- antipolar Pbca phase of ZrO2 with Ca and Nb substituted on 3.12% and 6.25% of the cation sites, respectively, zero pressure, one Zr29Nb2CaO64 SQS: LDA (remark: not checked against measurements) minimum pseudocubic lattice parameter 4.982 angstrom, intermediate pseudocubic lattice parameter 5.030 angstrom, longest pseudocubic lattice constant 5.208 angstrom
- Rh(100) + 3.5 Cl/nm² (adsorbed on the bare surface), cell area 1.15 nm²: r2SCAN+rVV10 (remark: from a provisional projection; its electronic state is in doubt) mean Cl-Rh ICOHP for added Cl bonded to 4 Rh -1.49 eV, ICOBI bond index of the Cl–Rh bonds, averaged over added Cl with Rh coordination number 4 0.21
- bare Au(111) surface, ordered monolayer of the sulfonic acid C6H6O3S (R-SO3H → RSO3* + ½ H2, R = phenyl), areal density 3.92 nm⁻², 2-molecule supercell: BEEF-vdW on rev-vdW-DF2 geometries (remark: this kind of calculation missed its lab check; such changes were mostly too negative; without the herringbone reconstruction) work function change upon coating -1.29 eV
- gas-phase ion-pair formation e⁻ + CrCpF → CrF⁺ + Cp⁻ + e⁻: B2GP-PLYP-D3(BJ)//ωB97X-D3(BJ) (remark: not checked against measurements) 0 K thermochemical threshold energy 9.38 eV
- amorphous ternary oxide containing indium and gallium in a mole ratio of 2 to 1, In atom (bonded to 4 O and 1 H; to 6 O without the defect; 2.00 Å from the defect) at interstitial H (charge -1; as H on metal; nearest metals In at 1.8 Å, In at 2.0 Å, Ga at 2.4 Å, Ga at 3.3 Å and Ga at 3.6 Å): r²SCAN (remark: such values missed their lab check, which had only other elements; a learned potential made the glass; usually not the lowest form at this charge) ¹¹⁵In nuclear quadrupole coupling constant (C_Q) -307 MHz, asymmetry parameter of the nuclear quadrupole interaction 0.27
- diamond cubic Si in Fd-3m, interstitial F next to interstitial O, net spin 1 μB at charge 0 and 0 μB at charge -1, in a metastable form at charge -1: HISS (remark: one charge is never the lowest (negative U); one charge would lose its carrier to a band; such values missed their lab check) E(q = 0, R_eq of q = -1) − E(q = 0, R_eq of q = 0) 0.19 eV, electron–phonon coupling strength (Huang–Rhys factor) in charge state 0, from the geometry of charge state -1 7.8, energy of the effective phonon mode at charge 0, 1D configuration coordinate for the 0/-1 transition 25 meV, E(q = -1, R_eq of q = 0) − E(q = -1, R_eq of q = -1) 0.14 eV, electron–phonon coupling strength (Huang–Rhys factor) in charge state -1, from the geometry of charge state 0 5.6, energy of the effective phonon mode at charge -1, 1D configuration coordinate for the 0/-1 transition 25 meV
- SiC in F-43m, cubic, tensile loading in the [211] direction, uniaxial stress state: r²SCAN true tensile stress at 15% strain 50.4 GPa, true tensile stress at 17.5% strain 50.9 GPa, true tensile stress at 18.8% strain 50.1 GPa, true tensile stress at 20% strain 47.4 GPa
- α-Sb2Te3, Li-for-Sb substitution (LiSb): DD-RSH-CAM + a hydrogenic model with r2SCAN's band mass (remark: an unsure finite-size correction; spin-orbit coupling matters here, and is left out; this method missed its lab check) acceptor level (0/−) above E_v 0.00 eV, acceptor level (0/−) below E_c 0.28 eV, double acceptor level (−/2−) above E_v 0.00 eV, double acceptor level (−/2−) below E_c 0.28 eV
- OsAl in Pm-3m, cubic, migration of the Ar interstitial, Ar partial pressure 1 bar, ideal dilute solution model, compounds not considered: r2SCAN+rVV10 + harmonic transition-state theory on rescaled r2SCAN geometries and vibrations (remark: not checked against measurements; the small cell strains the interstitial, raising its energy; the small cell strains the saddle, raising its energy) log₁₀ of the permeability Φ (atoms m⁻¹ s⁻¹) at 100 °C -158.8, log₁₀ of the permeability Φ (atoms m⁻¹ s⁻¹) at 400 °C -81.1, log₁₀ of the permeability Φ (atoms m⁻¹ s⁻¹) at 800 °C -45.1
- monoclinic ZrO2 in P21/c, Tc on Zr's site, net spin 2 μB at charge -3 and 1 μB at charge -4, in a metastable form at charge -3: r²SCAN (remark: one charge is never the lowest (negative U); such energies were too low in their lab check) optical ionization energy (vertical) for electron detrapping from charge -4 1.59 eV
- H2 adsorbed on amorphous HfO2 with 6.7 F per nm², not dissociated, surface concentration 0.84E14 cm-2: r2SCAN+rVV10 (remark: one small patch, and a learned potential made the glass; the surface is metastable, as it has a lower form) sum of the net atomic Bader charges over the adsorbate 0.03 e, vacuum-level change caused by the adsorbate -0.14 eV
- vitreous ZrSiO4, reaction Si-O + NH3 → Si-NH2 + H-O of one molecule with one Si-O bond, one representative site: d(Si–O) = 1.68 Å, attacked Si neighbors 4 O, leaving O neighbors 2 Si + 1 Zr, ∠Si–O–X = 87°, 123° from this bond: PBE0-D3(BJ) on r2SCAN+rVV10 geometries (remark: barely checked against measurements; a learned potential made the glass; other bonds change too; probably about 0.2 eV too low, to judge by coupled cluster on molecules; the search is unsure in glasses with a metal; the highest of 3 saddles; a higher saddle may lie on the way) E_TS (vs. free gas + empty glass) 2.33 eV
- Mn substituting for Co at the coincidence interface of Si-terminated CoSi2(111) with Si-terminated 3C-SiC(111), one solute atom per 1.10 nm², matched at 9:13 surface cells, rotated by 13.9°, SiC strained by 1.5% and 1.5%: GGA-PBEsol (remark: the same calculation in r2SCAN missed its lab check; an idealized interface, with no sites tried inside the SiC; includes a transfer of charge that parted faces wouldn't have) Rice-Wang change in cleavage work per impurity atom (negative when embrittling), impurity left on the SiC side of the cleaved interface 0.97 eV
- aqueous reaction of HF with [In(OH)3-NH2]⁻, a cluster representing InN in base, to break the In-N bond, explicit solvation by 3 further H2O, 1 mol dm⁻³ etchant, mechanism in which the metal first coordinates the new ligand: r2SCAN-D4/SMD//B3LYP-D4 (remark: this method missed its lab check; includes the metal's uptake of water; the metal may hold too few waters) G(TS1) − G(separated reactants) for In–F formation at 25 °C -77.4 kJ/mol
- reaction SiI* + H* → HI* + Si* on Si-terminated TaSi2(10-12) precovered with 7.9 Si per nm², A = 1.53 nm²: RPBE//rev-vdW-DF2 (remark: the surface itself rearranges) activation energy relative to the separately adsorbed reactants 1.37 eV
- InAs in F-43m, cubic, compressed along the [111] axis, cell otherwise free to relax: r²SCAN relative volume change at 12% compressive strain -6.0 %, relative volume change at 14% compressive strain -6.9 %, relative volume change at 16% compressive strain -7.8 %, relative volume change at 18% compressive strain -8.9 %